First-principles data

| Formula | Symmetry | Case | Theory | Remark | Defect formation enthalpy ΔH<sub>f</sub> [eV] |
|---|---|---|---|---|---|
| CaSn4Se5 | Immm | neutral Sn vacancy (site 2 of 2), 30-atom cell, from the pure elements | MACE-MPA-0 (machine-learned potential) | - | 0.5 |
| In<sub>2</sub>Al<sub>4</sub>PSb<sub>5</sub> | P1 | point defect V<sub>In</sub><sup>0</sup> (next to 1 P and 3 Sb), relative to the pure elements, supercell of 24 atoms | HSE06 | doubtful: it includes the strain energy of another functional's geometry | 3.3 |